First-principles data

PET-MAD-S 1.6 (machine-learned potential) gives Li6 Mo1 O6 in R-3 an average volume per atom of 9.3 Å³/atom.